r²SCAN run on AlInN2 in Pmc21, #26 finished: bulk modulus K = 173 GPa
HISS run on Cu3AgCl4 in I-42m, #121 finished: bulk modulus K = 43 GPa